Computed values

When ordered Hf₀.₅Zr₀.₅O₃ (No. 6) is calculated with AK13 (remark: doubtful), the hole mass (harmonic mean over directions) is 6.335 m_e.
When CsHI₂ (No. 140) (under uniaxial strain of -0.5% in the [100] direction) is calculated with LDA, the hole mass (harmonic mean over directions) is 0.692 m_e, the energy relative to the unstrained cell is 0.042 meV/atom and the uniaxial stress, positive in tension is -0.061 GPa.
When SnMgH₆ (No. 149) is calculated with r2SCAN, the hole mass (harmonic mean over directions) is 0.881 m_e, the shear modulus (Hill average) is 27.08 GPa, the Young's modulus (Hill average) is 64.60 GPa, the elastic constant C11 is 61.94 GPa and the elastic constant C12 is 18.76 GPa.
We ran rVV10 on NaNCO (No. 8) (remark: doubtful) and found that its hole mass (harmonic mean over directions) is 2.511 m_e.
When ordered ZnSe₀.₂Te₀.₈ (No. 8) (under uniaxial strain of +3% in the [001] direction) is calculated with r2SCAN, the hole mass (harmonic mean over directions) is 0.243 m_e, the energy relative to the unstrained cell is 6.360 meV/atom and the uniaxial stress, positive in tension is 2.563 GPa.
When MgSr₂S₃ (No. 164) is calculated with PBEsol, the hole mass (harmonic mean over directions) is 0.482 m_e, the shear modulus (Hill average) is 33.55 GPa, the Young's modulus (Hill average) is 84.76 GPa, the elastic constant C11 is 97.08 GPa and the elastic constant C12 is 40.42 GPa.
When wurtzite magnesium selenide (No. 186) (under uniaxial strain of -2.25% in the [112̄0] direction) is calculated with WC, the hole mass (harmonic mean over directions) is 0.637 m_e, the energy relative to the unstrained cell is 1.722 meV/atom and the uniaxial stress, positive in tension is -0.938 GPa.
We ran PBEsol on K₂PtBr₆ (potassium bromoplatinate) (No. 128) (biaxial ε_∥ = +1.5%, (001) plane) (remark: doubtful) and found that its hole mass (harmonic mean over directions) is 1.096 m_e.
When MoY₂O₆ (No. 68) is calculated with r2SCAN (remark: doubtful), the hole mass (harmonic mean over directions) is 1.607 m_e.
We ran r2SCAN+rVV10+SOC on C₁₄H₂₄Ge₂ (No. 12) (remark: doubtful) and found that its hole mass (harmonic mean over directions) is 2.865 m_e.
When KCsTeSe (No. 156) (uniaxially strained by +2.4% along [112̄0], zero transverse strain) is calculated with r2SCAN, the hole mass (harmonic mean over directions) is 1.832 m_e, the energy relative to the unstrained cell is 1.682 meV/atom and the uniaxial stress, positive in tension is 0.535 GPa.
We ran r2SCAN+D3(BJ) on CdAg₂SiS₂Se₂ (No. 5) (under uniaxial strain of +1.6% in the [010] direction) and found that its hole mass (harmonic mean over directions) is 1.070 m_e.
When ordered W₀.₇₅Mo₀.₂₅O₃ (No. 107) (external pressure of 3 GPa) is calculated with HSE06 (remark: doubtful), the hole mass (harmonic mean over directions) is 1.512 m_e.
We ran AM05 on Cs6AgAuS2 (P-6m2) and found that its hole mass (harmonic mean over directions) is 3.237 m_e.
We ran vdW-DF on NaLiZnO2 (P3m1) (-1.2% uniaxial strain along [0001]) (remark: doubtful) and found that its hole mass (harmonic mean over directions) is 1.220 m_e.
When AlZn₂LiSe₄ (No. 82) is calculated with rSCAN, the hole mass (harmonic mean over directions) is 0.482 m_e.
We ran r2SCAN+rVV10 on PdS2Br6 (P-1) (remark: doubtful) and found that its hole mass (harmonic mean over directions) is 1.524 m_e.
When MgGeO3 (Pbca) is calculated with r2SCAN+D3(BJ)-ATM, the hole mass (harmonic mean over directions) is 6.328 m_e.
When HgZnCdMgTe₄ (No. 25) (uniaxially strained by +2% along [010], zero transverse strain) is calculated with PBEsol, the hole mass (harmonic mean over directions) is 0.163 m_e, the energy relative to the unstrained cell is 2.462 meV/atom and the uniaxial stress, positive in tension is 1.308 GPa.
We ran r2SCAN on Bi₂CdBa₂ (No. 36) and found that its hole mass (harmonic mean over directions) is 0.161 m_e.
We ran LDA on C₄H₉PO₄S (No. 7) and found that its hole mass (harmonic mean over directions) is 1.682 m_e.
When Ga₂ScBN₄ (No. 160) is calculated with r2SCAN, the hole mass (harmonic mean over directions) is 0.618 m_e.
When Zn₄Cd₃SSe₆ (No. 8) (uniaxially strained by +1.5% along [010], zero transverse strain) is calculated with PBEsol, the hole mass (harmonic mean over directions) is 0.213 m_e, the energy relative to the unstrained cell is 1.296 meV/atom and the uniaxial stress, positive in tension is 1.363 GPa.
We ran r2SCAN+D3(BJ) on C₅H₅FIN (No. 11) (external pressure of 1.5 GPa) (remark: doubtful) and found that its hole mass (harmonic mean over directions) is 1.654 m_e.